First-principles data

1. regular As–As bond with a single additional O atom, near the Al2O3/As-terminated In0.5Ga0.5As(001) interface, in the In0.5Ga0.5As, 1.2 Å away from interface 1 with Al2O3, top (001) face, arsenic termination: r2SCAN (remark: one site in one model; one charge is only metastable; the passivant doesn't stay bonded at the defect; the defect moves or rebonds away from this site; a nearby site is lower; a lower state of another sort isn't counted; includes a wider rearrangement of the stack; the same calculation in HSE06 missed its lab check) thermodynamic charge-state transition energy (-1/-2) from the valence band top of In0.5Ga0.5As -1.12 eV